First-principles data

Task: estimate the optB88-vdW//rev-vdW-DF2 result for the reaction Ru(C2H5)Cp(CO)2* → RuCp(CO)2* + C2H5* on Ru(0001) precovered with 10.1 H per nm² (1.59 nm² cell) (remark: the same calculation in rev-vdW-DF2 missed its lab check on clean surfaces' barriers; the search may have missed a lower arrangement of the layer).
Answer: activation barrier relative to the adsorbed reactant 0.59 eV, transition-state energy relative to the gas-phase reactant -1.79 eV and change in transition-state energy from the clean surface, with both energies relative to the gas 0.36 eV

Task: estimate the DFT (r2SCAN) result for non-crystalline W2C (spin-restricted) (remark: not checked against measurements; a learned potential made the glass; rough, from one cell).
Answer: bulk modulus 310 GPa

Q: What does transition-state theory on optB88-vdW//r2SCAN+rVV10 (no better than guessing on published processes) give for the initial uptake of tris(dimethylamino)silane after the inhibitor (dimethylamino)trimethylsilane (100 Pa; a full layer wherever it stays) on clean W(110) surface versus an a-SiO2 surface with 4.1 OH groups per nm² (P_prec = 10 Pa) (remark: r2SCAN+rVV10 missed its lab check on sticking probabilities; first steps on ideal surfaces, not a film's selectivity; one patch of a glass that a learned potential made; the limits are for a further step that takes 1 s or no time; the slab has a lower form; this approach missed its lab check on selectivity; uptake on SiO2 is rough; uptake on W(110) may be too high)?
A: The lower limit of log10 of the uptake-rate ratio W(110)/SiO2 at 150 °C is -5.0, the lower limit of log10 of the uptake-rate ratio W(110)/SiO2 at 250 °C is -6.6, the upper limit of log10(R_W(110)/R_SiO2) for uptake at 150 °C is 4.5 and the upper limit of log10(R_W(110)/R_SiO2) for uptake at 250 °C is 3.5.

Task: estimate the r2SCAN+rVV10 result for a wurtzite Al0.67Sc0.33N(0001) thin-film capacitor with its top and bottom Al(111) electrodes shorted together (8 cation planes thick, ordered alloy with zigzag chains of the rarer cation, fcc Al strained to fit the film, abrupt single-domain model, with 1 N removed and 1 O added for each outermost cation at its top interface, polarized away from the top interface) (remark: not checked against measurements; an electrode reconstructed in the reference capacitor; includes any change in the interface's reconstruction).
Answer: energy change from the stoichiometric interface (relative to N2 and O2 at 0 K, uncorrected) -2.42 eV per N replaced

Q: What does harmonic transition-state theory on r2SCAN+rVV10//rev-vdW-DF2 give for the decomposition of adsorbed cyclic CH(O)CHCHCHCH to adsorbed cyclopentadienyl and adsorbed atomic oxygen on the (110) surface of tungsten (remark: the same calculation in rev-vdW-DF2 missed its lab check on barriers)?
A: The log10 of the forward rate constant in s⁻¹ at 200 °C is 10.8, the log10 of the forward rate constant in s⁻¹ at 300 °C is 11.2, the log10 of the forward rate constant in s⁻¹ at 400 °C is 11.6 and the log10(k_rev/s⁻¹) at 300 °C, per site at unit coverages is -4.1.

Task: estimate the RPBE result for the S_{Rh} defect in Rh (remark: the same calculation in PBEsol missed its lab check).
Answer: V_rel 2.4 Å³, biaxial strain coefficient of the formation energy, (111) plane, tensile strain positive -52 meV/%, minimum ∂E_form/∂ε over orientations, uniaxial tension along [100] with lateral relaxation -30 meV/% and dE_f/dε for uniaxial stress ∥ [100] (ε > 0 in tension, max. over orientations) -6 meV/%

Task: estimate the r2SCAN ΔSCF on r2SCAN+rVV10 geometries result for a surface Ti atom (bonded to 5 N, and to 2 C of the adsorbate; 0.1 Å below the adsorbate-free surface's top heavy atom) beside intact adsorbed benzaldehyde on clean TiN(100) (coverage = 0.86/nm2) (remark: its lab check passed, but had no case like this; its calibration, in a metal, may not carry over).
Answer: binding energy Eb of the titanium 2p3/2 level with respect to the Fermi energy after calibration to one experimental line 454.92 eV

Q: What does rev-vdW-DF2//r2SCAN+rVV10 give for the reaction Al* + DME(g) → Al(DME)* (DME = 1,2-dimethoxyethane) at a top Al atom (originally bonded to 3 O and 3 F) on fluorinated α-Al2O3(0001), with 15.3 F per nm² (1.37 nm² cell) (remark: not checked against measurements; a state may be metastable)?
A: The ΔE_rxn for the ligand-uptake step is 0.20 eV.

Task: estimate the rev-vdW-DF2 result for atomic F adsorbed on bare Pt(111) (coverage 0.94 per nm²).
Answer: min. d(F–Pt), adsorbate F to surface Pt 1.97 Å

Task: estimate the r2SCAN + Landauer transport result for Ru substituting for Al at the Σ3 (111)[1-10] symmetric tilt grain boundary in CsCl-type RuAl (6.49 solute atoms/nm²) (remark: this method missed its lab check on pure metals' clean boundaries; may not be converged).
Answer: added area-specific resistance vs. the undoped boundary -0.2 fΩ m², AR 1.31 fΩ m², average electron reflection coefficient 64.5 % and Landauer G/A 0.4927 ×10¹⁵ S/m²

Q: What does HSE06-D3//r2SCAN+rVV10 give for CHF3/H/Si0.5Ge0.5(100)-(2×1) with 1 ML H, i.e. one H per surface dimer atom (not dissociated, surface concentration 0.82E14 cm-2) (remark: not checked against measurements; one random arrangement of the alloy)?
A: The adsorption energy (negative if bound) is -0.18 eV.

Task: estimate the r2SCAN+rVV10 result for polar orthorhombic Hf0.5Zr0.5O2 with Sn substituting for 6.25% of the cations (stress-free, one Hf15Zr15Sn2O64 SQS, homogeneous ferroelectric reversal, oxygen shifting across the cation planes via the Pbcm phase) (remark: not checked against measurements).
Answer: activation barrier for ferroelectric switching 147.9 meV per formula unit, end-point energy difference of the switching path (final minus initial) at fixed dopant arrangement 0.6 meV per formula unit and Ps = ΔP/2 along the c axis 69.0 μC/cm²

Task: estimate the transition-state theory on ωB97M(2)//PBE0-D3(BJ) result for the gas-phase reaction Y(NEt2)3 + NH3 → Y(NH2)(NEt2)2 + HNEt2 (remark: not checked against measurements; the saddle lies below the separated products; the reactants first form a complex; the barrier from the reactants' complex may be much higher).
Answer: base-10 logarithm of the per-molecule reaction rate in s⁻¹ at 400 °C and p(co-reactant) = 100 Pa 6.6

Task: estimate the r2SCAN-D4/SMD//B3LYP-D4 result for the aqueous cleavage of the Ga-O bond of Ga(OH)2(H2O)-OZn(OH)(H2O)2 (a cluster model of an oxide of In, Ga, Zn or Sn, such as IGZO or ITO) by acid hydrolysis with H3O⁺ (hydrolysis in 1 M etchant with 3 extra explicit solvent waters) (remark: this method missed its lab check; the metal has fewer neighbors than in many solids, so may react far more easily than its film; the metal may hold too few waters; ωB97M-V's barriers on metals are below measured ones; forms with a further bridge, which can be much lower, were left out).
Answer: Gibbs free energy barrier at 25 °C (largest rise from the reactants or any preceding minimum) 64.1 kJ/mol and log10 of the Eyring rate constant per bond (s⁻¹) at 25 °C and 1 M etchant 1.6

Q: What does ωB97M-V/C-PCM//B3LYP-D4 give for aqueous-phase water attack on the phosphosilicate glass (PSG) model cluster PO(OH)2-OSi(OH)3 with rupture of the P–O bond (associative pathway in pure water, 3 extra explicit H2O) (remark: this method missed its lab check)?
A: The Gibbs free energy barrier at 25 °C (largest rise from the reactants or any preceding minimum) is 147.8 kJ/mol and the log10 of the per-bond transition state theory rate in s⁻¹ at 25 °C in pure H2O is -13.1.

Task: estimate the r2SCAN on r2SCAN+rVV10 geometries result for one CO molecule in organosilicate glass (SiCOH) with CH3/Si = 1/3 (Si30C10O55H30 model) (site of lowest insertion energy in one supercell, nearest atom of the unperturbed glass 3.34 Å from its center, tightest contact C–H 2.93 Å) (remark: not checked against measurements; the glass is a bond-switching model).
Answer: solution energy (relative to the free gas, negative if bound) -0.10 eV